formula; space group; theory; net magnetic moment [μB/atom]
Na-Ca-Hg-Bi compound Na₂CaHg₃Bi₃; P6₃/mcm, hexagonal; DFT-r2SCAN; 0.0